We ran r2SCAN on Hf3Pd2PtGa3 in P-6, #174 and found that its E_f is -0.86 eV per atom.